DFT results

- AlB2-type tantalum diboride (#191): RPBE//rev-vdW-DF2 (remark: not checked against measurements) ΔHf(298 K), harmonic approximation -0.644 eV/atom
- hexagonal boron nitride (#187): optB88-vdW//rev-vdW-DF2 (remark: not checked against measurements) ΔfH at T = 298 K, harmonic, referenced to α-B + N2(g) at p(N2) = 1 bar -1.347 eV/atom
- hexagonal Rh2Al5 (#194): optB88-vdW//rev-vdW-DF2 ΔHf(298 K), harmonic approximation -0.746 eV/atom
- monoclinic palladium dibromide (#15): rev-vdW-DF2 (remark: not checked against measurements; counts from a falsely ferromagnetic state of an element; has imaginary modes) heat of formation at 298 K from solid palladium and Br2 gas at 1 bar, with harmonic phonons -0.484 eV/atom